[DFT (r2SCAN)] CuIr4Sn4Zn (C2/m): heat of formation = -0.17 eV/atom
[PBEsol+SOC] Fe2Pt (Cmmm): magnetic moment per atom = 1.87 Bohr magnetons per atom